Q: What does r2SCAN+rVV10 give for the Vac_Se× defect (site 5 of 6) in Ga₈TeSe₆S (P3m1) (simulation box of 48 atoms)?
A: The theoretical largest Eg near the Fermi energy is 0.421 eV and the theoretical gap between the highest occupied and lowest unoccupied levels is 0.421 eV.

Q: What does r2SCAN give for TiMnRh₂ intermetallic (P4/mmm)?
A: The electronic density of states near the Fermi level (within about 0.2 eV) is 0.193 states/eV per atom, the average Fermi velocity is 3.467 10⁵ m/s, the spin polarization near EF is 11.37 % and the highest spin magnetic moment among all atomic sites is 4.012 μ_B.

Task: estimate the r2SCAN result for ZrPd₁₄Au intermetallic (P4/mmm).
Answer: unit-cell parameter a 5.590 Å and lattice constant c 7.862 Å

Task: estimate the HSE06 result for the (10-10) facet of Ba₂SrAu₆ intermetallic (P6/mmm) (t_film = 14.3 Å).
Answer: vacuum work function 3.08 eV

Task: estimate the HSE06 result for the Sb_Au× defect in gold indium antimonide AuInSb (F-43m) (48-site supercell, all Δμ = 0 relative to the elemental phases) (remark: doubtful: it includes the strain energy of another functional's geometry).
Answer: defect formation enthalpy ΔHf 0.89 eV

Task: estimate the HSE06 result for the indium gallium aluminum arsenide In₂GaAl₂As₅ (Imm2).
Answer: cell volume per atom 25.0 Å³/atom

Task: estimate the r2SCAN+rVV10 result for the Vac_O× defect (site 3 of 6) in lead titanium tin oxide Pb₃Ti₂SnO₉ (Pmm2) (30-site supercell, all Δμ = 0 relative to the elemental phases) (remark: doubtful: it includes the strain energy of another functional's geometry).
Answer: defect formation enthalpy ΔHf 5.55 eV

Task: estimate the r2SCAN result for PbCd₃Se₂Te₂ (Pmm2) (remark: doubtful).
Answer: hole effective mass mh* harmonically averaged over directions 1.267 m₀

Task: estimate the HISS result for the (11-20) facet of cadmium zinc sulfide CdZn₂S₃ (R3m) (t_film = 7.8 Å).
Answer: conduction band minimum below the vacuum level 3.39 eV

Q: What does optB88-vdW give for the calcium yttrium gold germanide CaYAuGe (F-43m)?
A: The electronic density of states near the Fermi level (within about 0.4 eV) is 0.349 states/eV per atom.

Q: What does rSCAN give for the Vac_As× defect (next to 4 Al and 2 Ga) in GaAl₆P₃As₄ (P-1) (simulation box of 28 atoms)?
A: The electronic density of states near the Fermi level (within about 0.4 eV) is 0.198 states/eV per atom.

Task: estimate the HSE06 result for the Cr_Nb× defect in Nb₂CrMn intermetallic (P4/mmm) (32-site supercell, all Δμ = 0 relative to the elemental phases) (remark: doubtful: it includes the strain energy of another functional's geometry).
Answer: defect formation enthalpy ΔHf 2.06 eV

Q: What does r2SCAN give for Ba₂MgBi₂ intermetallic (Ibam)?
A: The formation energy per atom is -1.03 eV atom⁻¹.

Q: What does r2SCAN+D3(BJ)-ATM+SOC give for the (110) facet of zirconium tantalum niobium nitride ZrTa₂NbN₄ (P4mm) (t_film = 11.0 Å) (remark: doubtful)?
A: The electronic density of states near the Fermi level (within about 0.2 eV) is 0.307 states/eV per atom.

Q: What does HSE06 give for Li₂CdSiS₄ (I-4)?
A: The theoretical largest Eg near the Fermi energy is 4.353 eV and the theoretical gap between the highest occupied and lowest unoccupied levels is 4.353 eV.
As measured, Li2CdSiS4 (orthorhombic, Pmn21) has a band gap of 3.76 eV.

Q: What does r2SCAN give for Cu2HgSiS4 (I-42m)?
A: The average electron effective mass is 0.18 m₀.